Q: What does B3LYP-D4/C-PCM give for the aqueous cleavage of the Sn-O bond of Sn(OH)3-OZn(OH)(H2O)2 (a cluster model of an oxide of In, Ga, Zn or Sn, such as IGZO or ITO) by HCl (3 further explicit waters, etchant at 1 mol/L, its parts already together, a path on which the metal first binds the new group) (remark: this method missed its lab check; the metal has fewer neighbors than in many solids, so may react far more easily than its film; the metal may hold too few waters; ωB97M-V's barriers on metals are below measured ones; forms with a further bridge, which can be much lower, were left out)?
A: The Gibbs free energy increase at 25 °C between the two points that define the ωB97M-V barrier is 60.1 kJ/mol.

Task: estimate the B3LYP-D4/C-PCM result for the splitting of VO(OH)₂-OVO(OH)₂ (V₂O₅ model cluster) at the V–O bond by H₂O₂ (its O–O bond remaining unbroken) under aqueous conditions (3 further explicit waters, etchant at 1 mol/L, a path on which the metal first binds the new group) (remark: this method missed its lab check; the metal has fewer neighbors than in many solids, so may react far more easily than its film; the metal may hold too few waters; ωB97M-V's barriers on metals are below measured ones; forms with a further bridge, which can be much lower, were left out).
Answer: Gibbs free energy increase at 25 °C between the two points that define the ωB97M-V barrier 31.2 kJ/mol

Task: estimate the B3LYP-D4/C-PCM result for Si–N bond cleavage in Si(NH₂)(OH)₂-N(SiH₃)₂ (silicon nitride cluster model) via acid hydrolysis with aqueous H₃O⁺ (3 further explicit waters, etchant at 1 mol/L, associative path) (remark: this method missed its lab check; ωB97M-V's Si-N barriers are far below those from measured etch rates).
Answer: Gibbs free energy increase at 25 °C between the two points that define the ωB97M-V barrier 59.7 kJ/mol

Q: What does B3LYP-D4/C-PCM give for rupture of the Si–O bond of Si(OSiH₃)₂(OH)-OSiH₃ (a molecular model of SiO₂) on water attack assisted by 1,2-diaminoethane in aqueous medium (3 further explicit waters, etchant at 1 mol/L, associative path) (remark: this method missed its lab check)?
A: The Gibbs free energy increase at 25 °C between the two points that define the ωB97M-V barrier is 48.6 kJ/mol.

Task: estimate the B3LYP-D4/C-PCM result for the aqueous cleavage of the Si-O bond of Si(OH)3-OH by HF2⁻ (3 further explicit waters, etchant at 1 mol/L, associative path) (remark: this method missed its lab check).
Answer: Gibbs free energy increase at 25 °C between the two points that define the ωB97M-V barrier 53.6 kJ/mol

Task: estimate the B3LYP-D4/C-PCM result for the aqueous cleavage of the Ge-O bond of GeF3-OSiH3 (a cluster model of SiGe's oxide) by H2O2 (keeping its O-O bond) (3 further explicit waters, etchant at 1 mol/L, associative path) (remark: this method missed its lab check).
Answer: Gibbs free energy increase at 25 °C between the two points that define the ωB97M-V barrier 46.1 kJ/mol

Q: What does B3LYP-D4/C-PCM give for In-O bond breaking by H₂SO₄(aq) in In₂O₃ modeled as an In(OH)₂(H₂O)-OIn(OH)₂(H₂O) cluster (3 further explicit waters, etchant at 1 mol/L, its parts already together, a path on which the metal first binds the new group) (remark: this method missed its lab check; the metal has fewer neighbors than in many solids, so may react far more easily than its film; the metal may hold too few waters; ωB97M-V's barriers on metals are below measured ones; forms with a further bridge, which can be much lower, were left out)?
A: The Gibbs free energy increase at 25 °C between the two points that define the ωB97M-V barrier is 46.9 kJ/mol.

Task: estimate the B3LYP-D4/C-PCM result for the aqueous cleavage of the Ge-O bond of Ge(OH)F2-OGe(OH)3 (a cluster model of GeO2) by HF2⁻ (3 further explicit waters, etchant at 1 mol/L, associative path) (remark: this method missed its lab check).
Answer: Gibbs free energy increase at 25 °C between the two points that define the ωB97M-V barrier 40.5 kJ/mol

Task: estimate the B3LYP-D4/C-PCM result for HF-induced Si–N scission of Si(OSiH₃)(NH₂)₂-NHSiH₃ (SiON cluster model) in water (3 further explicit waters, etchant at 1 mol/L, associative path) (remark: this method missed its lab check; probably overstates the barrier, as another protonated group would leave first; ωB97M-V's Si-N barriers are far below those from measured etch rates).
Answer: Gibbs free energy increase at 25 °C between the two points that define the ωB97M-V barrier 56.0 kJ/mol

Task: estimate the B3LYP-D4/C-PCM result for Ge–Si bond cleavage by aqueous HF₂⁻ in Ge(OSiH₃)₂(SiH₃)-SiH₃ (a cluster model of SiGe beneath its native oxide) (3 further explicit waters, etchant at 1 mol/L, associative path) (remark: this method missed its lab check; rough, as its top isn't a saddle; ωB97M-V's barriers for Ge and SiGe are far above those from measured etch rates).
Answer: Gibbs free energy increase at 25 °C between the two points that define the ωB97M-V barrier 163.9 kJ/mol

Q: What does B3LYP-D4/C-PCM give for the aqueous cleavage of the Ti-N bond of Ti(NH2)3-NHTi(NH2)3 (a cluster model of a nitrogen-rich nitride of Ti) by HF2⁻ (3 further explicit waters, etchant at 1 mol/L, a path on which the metal first binds the new group) (remark: this method missed its lab check; the metal has fewer neighbors than in many solids, so may react far more easily than its film; the metal may hold too few waters; ωB97M-V's barriers on metals are below measured ones; forms with a further bridge, which can be much lower, were left out)?
A: The Gibbs free energy increase at 25 °C between the two points that define the ωB97M-V barrier is 34.3 kJ/mol.

Task: estimate the B3LYP-D4/C-PCM result for the aqueous reaction of H₃PO₄ with Si(NH₂)₃–NH₂ (a molecular model of silicon nitride) to cleave the Si–N linkage (3 further explicit waters, etchant at 1 mol/L, associative path) (remark: this method missed its lab check; ωB97M-V's Si-N barriers are far below those from measured etch rates).
Answer: Gibbs free energy increase at 25 °C between the two points that define the ωB97M-V barrier 50.6 kJ/mol